First-principles data

| Crystal | Symmetry | Case | Theory | Remark | Result |
|---|---|---|---|---|---|
| gas-phase reaction Ru(tmm)(CO)2 + Si(CH3)(OSiH3)3 → Ru(Si(OSiH3)3)(CH3)(tmm)(CO)2 | - | second reactant: a molecular model of a methyl; surface modeled: a low-k organosilicate; tmm: trimethylenemethane | PBE0-D3(BJ)//ωB97X-D3(BJ) | not checked against measurements | activation enthalpy ΔH‡ at 298 K for the singlet pathway from isolated reactants 25.7 kJ/mol |
| a-In–Ga–Zn–O with cation ratio In:Ga:Zn = 1:3:2 | - | In atom (bonded to 6 O; 2.74 Å from the defect) at interstitial H (charge +1; as a hydroxyl; nearest metals Zn at 2.5 Å, In at 2.5 Å, Ga at 2.5 Å, Zn at 2.6 Å and In at 2.7 Å) | LAK on r2SCAN geometries | such values missed their lab check, which had only other elements; a learned potential made the glass | C_Q(¹¹⁵In) -198 MHz |
| gaseous SF4⁻ | - | doublet, anion of: sulfur tetrafluoride | ωB97X-D3(BJ) | - | S–F distance (center to ligand) 1.754 Å; smallest F–S–F bond angle 89 deg; θ_max(F–S–F) 163 deg |
| electron-attachment-induced cleavage of vapor-phase CHCl3 into neutral CHCl2 and the atomic chlorine anion | - | - | PBE0-D3(BJ)//ωB97X-D3(BJ) | not checked against measurements | Eth (thermochemical, 0 K) -0.46 eV |
| cubic BAs | F-43m | Cr on B's site, charge +1, 2 unpaired electrons | r2SCAN + T-matrix | not checked against measurements; leaves out scattering by the defect's spin or reorientation | frequency of resonant phonon scattering 3.0 THz |
| CH3CCH/Ru(10-11) | - | - | RPBE//rev-vdW-DF2 | the same calculation in rev-vdW-DF2 missed its lab check | adsorption energy E_ads (negative = bound) -2.32 eV; formation energy relative to CH4(g) and H2(g) 2.64 eV |
| TiI3 adsorbed on Si-terminated TiSi(210) (axes b < c < a) | - | - | detailed balance with unit sticking on optB88-vdW//rev-vdW-DF2 | the same calculation in rev-vdW-DF2 missed its lab check on binding energies | log10(k_des/s⁻¹) at 200 °C -20.4; log10(k_des/s⁻¹) at 300 °C -13.7; log10(k_des/s⁻¹) at 400 °C -9.0 |
| isolated neutral Li–Lu atom pair | - | lowest-energy state found, with respect to the isolated atoms | scalar-relativistic ωB97M-V | not checked against measurements | interatomic potential energy U(r) at r = 0.4 Å 671.5 eV; interatomic potential energy U(r) at r = 0.45 Å 481.5 eV; interatomic potential energy U(r) at r = 0.5 Å 351.6 eV; interatomic potential energy U(r) at r = 0.6 Å 198.5 eV; interatomic potential energy U(r) at r = 0.7 Å 120.3 eV; interatomic potential energy U(r) at r = 0.8 Å 76.58 eV |
| amorphous HfO2 surface with an OH density of 6.7 nm⁻² | - | reaction HfCl4 → HfCl3* + Cl* at a full inhibitor layer of butylphosphonic acid (bound by BuPO3H2 + OH* → PC4H10O3* + H2O; 3.3 per nm²), less one molecule per cell,, lateral cell area 1.19 nm², under 10 Pa of gas | transition-state theory on HSE06-D3(BJ)//r2SCAN+rVV10 | not checked against measurements; an unconfirmed saddle; one patch of a glass that a learned potential made; the product can fall back, so it assumes a further step that takes 1 s; with estimated vibrations | log10 of the net rate per site in s⁻¹ at 150 °C, ignoring competing reactions 0.7; log10 of the net rate per site in s⁻¹ at 250 °C, ignoring competing reactions 0.7; log10 of the net rate per site in s⁻¹ at 350 °C, ignoring competing reactions 0.7 |
| 6-cation-layer brookite TiO2(210) slab in vacuum | - | orientation given in the axes of a 9.2 × 5.4 × 5.1 Å cell, both faces clean | LDA on r2SCAN+rVV10 geometries | not checked against measurements | specific surface energy (mean of both faces) 1.0 J m-2; vacuum-level difference ΔE_vac between the two sides (absolute value) 0.02 eV |
| gas-phase reaction MoCl2 → MoCl + Cl | - | - | a collision-limit estimate on PBE0-D3(BJ) | not checked against measurements | log10 k∞ (s⁻¹), upper bound, 200 °C -26.3; log10 k∞ (s⁻¹), upper bound, 300 °C -19.0; log10 k∞ (s⁻¹), upper bound, 400 °C -13.8 |
| a Ge dangling bond (backed by two Si and one Ge) near the interface of SiO2 on relaxed Si0.25Ge0.75(001) | - | 0.9 Å into the Si0.25Ge0.75 from interface 1, total charge +1, reaction: Ge-H + H in a bond of the channel → bare Ge + H2 | DFT-r2SCAN | one path at one site in one model; the same calculation in HSE06 missed its lab check | forward reaction barrier 0.94 eV; activation energy of the reverse reaction 0.25 eV; EFS − EIS 0.69 eV |
| perovskite SrTiO3 with 4 Ba for Sr in 8 formula units | - | one quasi-random cell, stress-free, space group Cc, pseudocubic axes a ≤ b ≤ c, single domain at 0 K and fixed strain | r2SCAN+rVV10 with PBEsol's Born charges and ε∞ | this method missed its lab check; seems to include a switch that may be irreversible; the cell is polar, so this may be a frozen ferroelectric's response; omits the quantum motion that keeps real SrTiO3 non-polar | large-signal permittivity along b over ±1 MV/cm 260; polarisation response to a 1 MV/cm field along b, in the less polarisable sense 7.06 μC cm⁻²; ESD at 1 MV/cm along b (stiffer bias polarity) 3.15 J/cm³; P(1 MV/cm) − P(0) along the softer sense of b 38.82 μC cm⁻²; ESD at 1 MV/cm along b (softer bias polarity) 4.41 J/cm³ |
| Hf-substituted rutile TiO2 (1 Hf_Ti per 8-f.u. cell) | - | (110) film clamped to the lattice of IrO2, space group Imm2, the ideal rutile cell's axes a ≤ b | PBEsol on r2SCAN+rVV10 geometries | not checked against measurements; functionals give different space groups; for one orientation of the dopants | avg. Ti Born effective charge (BEC, aa component) 6.36 e; mean Born charge of titanium in the b direction 6.36 e; Born effective charge along c averaged over all Ti ions 6.73 e; avg. Hf Born effective charge (BEC, aa component) 6.09 e; mean Born charge of hafnium in the b direction 6.09 e; Born effective charge along c averaged over all Hf ions 6.80 e |
| uncovered Cu(111) compared with a SiOCH surrogate, methylated amorphous SiO2 carrying 2.8 Si-bound CH3 and 1.4 OH per nm² | - | initial uptake of RuO4 after the inhibitor methanethiol (100 Pa; a full layer wherever it stays), precursor supplied at 10 Pa | transition-state theory on r2SCAN+rVV10 (no better than guessing on published processes) | this method missed its lab check on sticking probabilities; first steps on ideal surfaces, not a film's selectivity; one patch of a glass that a learned potential made; the slab may have a lower form; this approach missed its lab check on selectivity | log10 of the Cu(111)/SiOCH uptake rate ratio at 150 °C 13.2 |
| β-Si3N4 (0001) surface with NH2 and NH densities of 6.0 and 6.0 nm⁻², respectively | - | reaction N-H* + SiCl4 → N-SiCl3* + HCl (first ligand exchange), cell cross-section 1.50 nm² parallel to the surface | RPBE//r2SCAN+rVV10 | r2SCAN+rVV10 missed its lab check on barriers; a lower path may exist | ΔE‡ (from the adsorbed state) 0.27 eV; ΔE‡ measured from the infinitely separated reactants 1.14 eV; reverse activation energy from an intermediate 0.12 eV; overall barrier height, largest energy difference between any state and a later, higher one, counting desorption 1.15 eV |